{"compound": "ligand-exchange equilibrium [Ti(OH)4(H2O)2] + NH3 ⇌ [Ti(NH3)(OH)4(H2O)] + H2O in water", "method": "LC-ωPBE-D3(BJ)/SMD//B3LYP-D4 with no outer waters", "remark": "not checked against measurements, and ωB97M-V/SMD's mean absolute error on binding constants is 9.3 log units", "base-10 logarithm of the equilibrium constant at 25 °C": 3.8}
{"compound": "formation of [Ti(C3H2O4)2(OH)2]²⁻ from [TiO(C3H2O4)(OH)2]²⁻ and C3H4O4 in aqueous solution with release of H2O", "system": "ligand, in any protonation state: malonate", "method": "ωB97M-V/C-PCM//B3LYP-D4 with no outer waters", "remark": "not checked against measurements, and ωB97M-V/SMD's mean absolute error on binding constants is 9.3 log units", "base-10 logarithm of the equilibrium constant at 25 °C": 15.8}
{"compound": "aqueous-phase complexation reaction TaO(OH)3(H2O)2 + C9H7NO ⇌ Ta(C9H6NO)(OH)4 + 2 H2O", "system": "ligand, in any protonation state: 8-hydroxyquinolinate", "method": "ωB97M-V/SMD//B3LYP-D4 with no outer waters", "remark": "not checked against measurements, and ωB97M-V/SMD's mean absolute error on binding constants is 9.3 log units", "base-10 logarithm of the equilibrium constant at 25 °C": 8.7, "Δ_rG⦵(25 °C) [kJ/mol]": -49.8}
{"compound": "ligand-exchange equilibrium [WO2(C2O4)(OH)(H2O)]⁻ + C2H2O4 ⇌ [WO2(C2HO4)(C2O4)(H2O)]⁻ + H2O in water", "system": "ligand, in any protonation state: oxalate", "method": "r2SCAN-D4/SMD//B3LYP-D4 with no outer waters", "remark": "not checked against measurements, and ωB97M-V/SMD's mean absolute error on binding constants is 9.3 log units", "base-10 logarithm of the equilibrium constant at 25 °C": -2.3}